Calculated properties

We ran hybrid DFT (HSE06) on Sb2Ti4O11 (space group #12) and found that its ρ is 4.966 g cm⁻³, its mean nearest-neighbour distance is 1.892 angstrom, its cell parameter a is 14.85 angstrom, its b lattice parameter is 3.719 angstrom, its unit-cell parameter c is 10.17 angstrom and its conventional unit-cell parameter β is 133.3 deg.

We ran DFT (r2SCAN) on InGa3Al3N7 (space group #160) and found that its ρ is 5.174 g cm⁻³, its mean nearest-neighbour distance is 1.923 angstrom, its cell parameter a is 3.186 angstrom, its unit-cell parameter c is 55.08 angstrom and its ⟨dNN⟩ (N site, 4-fold coordination) is 1.959 angstrom.

We ran DFT (r2SCAN) on YAlN2 (space group #12) and found that its ρ is 4.277 g cm⁻³, its mean nearest-neighbour distance is 1.944 angstrom, its cell parameter a is 11.56 angstrom, its b lattice parameter is 3.454 angstrom, its unit-cell parameter c is 6.477 angstrom and its conventional unit-cell parameter β is 120.3 deg.

When SiGe9 (space group I-4m2) is calculated with DFT (r2SCAN), the ρ is 5.027 g cm⁻³, the mean nearest-neighbour distance is 2.441 angstrom, the cell parameter a is 3.995 angstrom, the unit-cell parameter c is 28.22 angstrom and the ⟨dNN⟩ (Si site, 4-fold coordination) is 2.418 angstrom.

When indium (In) (space group #63) is calculated with DFT-PBEsol, the ρ is 7.399 g cm⁻³, the mean nearest-neighbour distance is 3.251 angstrom and the closest interatomic contact involving indium is 3.251 angstrom. As measured, In (tetragonal, I4/mmm) has a density of 7.29 g/cm³ (calculated from X-ray cell).

When KHg2GaSe4 (space group #82) is calculated with hybrid DFT (HSE06), the ρ is 5.610 g cm⁻³, the mean nearest-neighbour distance is 2.582 angstrom, the cell parameter a is 6.154 angstrom, the unit-cell parameter c is 12.91 angstrom and the mean separation ⟨d⟩ between mercury and its 4 closest neighbors is 2.712 angstrom.

When Mg4PdAu3Al2 (space group #5) is calculated with DFT (r2SCAN), the ρ is 7.674 g cm⁻³, the mean nearest-neighbour distance is 2.632 angstrom, the cell parameter a is 8.912 angstrom, the conventional unit-cell parameter β is 117.8 deg, the mean separation ⟨d⟩ between palladium and its 10 closest neighbors is 2.762 angstrom and the mean separation ⟨d⟩ between gold and its 10 closest neighbors is 2.801 angstrom.

We ran DFT (r2SCAN) on MnCuAl (space group P4/nmm) and found that its ρ is 6.854 g cm⁻³, its mean nearest-neighbour distance is 2.453 angstrom, its cell parameter a is 2.847 angstrom, its unit-cell parameter c is 8.696 angstrom and its ⟨dNN⟩ (Mn site, 14-fold coordination) is 2.619 angstrom.